When TaW3Ir4 in Pmm2, #25 (slab: large) is calculated with r2SCAN, the E_ads(H2O) − E_ads(NH3) (r2SCAN) is 0.53 eV.
When NiPtGeSi in Pmn21, #31 (slab: large) is calculated with r2SCAN, the E_ads(H2O) − E_ads(NH3) (r2SCAN) is 0.46 eV.
When RhIrCu2B2 in Cc, #9 (slab: large) is calculated with r2SCAN (remark: +0.72 eV and +0.36 eV on other faces), the E_ads(H2O) − E_ads(NH3) (r2SCAN) is 0.44 eV.
When AcRh2Ge in Cmcm, #63 (slab: large) is calculated with r2SCAN (remark: +0.03 eV on another face), the E_ads(H2O) − E_ads(NH3) (r2SCAN) is 0.30 eV.